DFT results

When TaNbCr3Co (P2/m) (1 + 1 superlattice) is calculated with DFT-PBEsol, the mean nearest-neighbour (NN) distance of niobium for a coordination number of 16 is 2.855 Å and the mean nearest-neighbour (NN) distance of tantalum for a coordination number of 16 is 2.852 Å.